compound	space group	case	functional	WF [eV]
NiCoGeSi	Pmc21, #26	(010) slab, 11.6 Å film	DFT (LDA)	4.62